crystal; case; theory; remark; result
Si(100)-(2×1):H with one H bonded to each Si of every dimer; band of the antisymmetric C-H stretch of CH3 bonded to Si (6 modes per cell) at the reacting site after the step Si-H* + SiMe3Cl → Si-SiMe3* + HCl, in-plane cell area of 1.2 nm²; r2SCAN+rVV10; the product may have lower forms; "average bond length for the stretching mode 1.093 Å; Cartesian force constant of the bonded pair projected onto the bond axis 30.2 eV/Å²"
Si3N4(0001) (β phase, clean surface); band of the symmetric C-H stretch of CH3 bonded to C (3 modes per cell) at the reacting site after the step Hf(NEtMe)4 → Hf(NEtMe)3* + NEtMe*, in-plane cell area of 1.5 nm²; r2SCAN+rVV10; the product may have lower forms; "average bond length for the stretching mode 1.094 Å; Cartesian force constant of the bonded pair projected onto the bond axis 29.6 eV/Å²"
fluorinated α-Al2O3(0001), with 15.3 bridging F per nm²; "band of the antisymmetric Al-F stretch of F bonded to two Al (mixed with the skeletal bend at Al bonded to three F and three O; the higher in wavenumber of 2 such; one mode per cell), in-plane cell area of 1.4 nm²"; DFT (PBEsol); -; average bond length for the stretching mode 1.813 Å
HfO2(-111) (monoclinic, hydroxylated, terminal OH 2.3/nm², bridging OH 2.3/nm²); band of the O-H stretch of hydrogen-bonded OH bonded to two Hf (one mode per cell) at the reacting site after the step O-H* + SiMe3Cl → O-SiMe3* + HCl, in-plane cell area of 1.3 nm²; rev-vdW-DF2; the product may have lower forms; average bond length for the stretching mode 0.994 Å
bare Ru(0001); band of the C-H stretch of CH3 bonded to three Ru (one mode per cell) at the reacting site before the step Me* + H* → CH4 (earlier: CH4 dissociates at a bond to H), 1.0 nm² cell; rev-vdW-DF2; -; average bond length for the stretching mode 1.115 Å
amorphous SiO2 surface with 4.1 OH groups per nm²; band of the symmetric C-H stretch of CH3 bonded to N (2 modes per cell) at the reacting site after the step O-H* + SiMe2(NMe2)2 → O-SiMe(NMe2)2* + CH4, in-plane cell area of 1.5 nm²; r2SCAN+rVV10; "one small patch, and a learned potential made the glass; the product may have lower forms"; "average bond length for the stretching mode 1.098 Å; Cartesian force constant of the bonded pair projected onto the bond axis 28.3 eV/Å²"
clean AlN(10-10); band of the N-H stretch of weakly hydrogen-bonded NH2 bonded to Al and N (one mode per cell) at the reacting site after the step N2H4(g) → N2H3* + H* (at two bonded surface atoms (bare Al and bare N)), in-plane cell area of 1.2 nm²; rev-vdW-DF2; the product may have lower forms; average bond length for the stretching mode 1.044 Å
hydroxylated monoclinic ZrO2(-111) slab carrying 2.3 terminal OH groups, 2.3 bridging OH groups and 2.3 H2O molecules per square nanometer; band of the Zr-O stretch of OH bonded to Zr (3 modes per cell), in-plane cell area of 1.3 nm²; r2SCAN+rVV10; -; "average bond length for the stretching mode 2.110 Å; Cartesian force constant of the bonded pair projected onto the bond axis 8.7 eV/Å²"
Ge(100)-(2×1), with one H on each dimer atom; band of the Ge-H stretch of GeH bonded to three Ge (5 modes per cell) at the reacting site before the step Ge-H* + Hf(NEtMe)4 → Ge-Hf(NEtMe)3* + HNEtMe, 1.3 nm² cell; r2SCAN+rVV10; -; "average bond length for the stretching mode 1.541 Å; Cartesian force constant of the bonded pair projected onto the bond axis 15.1 eV/Å²"
hydroxylated bixbyite In2O3(111) surface with 3.4 bridging OH/nm²; band of the O-H stretch of OH bonded to two In (one mode per cell) at the reacting site before the step O-H* + SiMe3(NMe2) → O-SiMe3* + HNMe2, in-plane cell area of 1.8 nm²; r2SCAN+rVV10; -; "average bond length for the stretching mode 0.962 Å; Cartesian force constant of the bonded pair projected onto the bond axis 50.1 eV/Å²"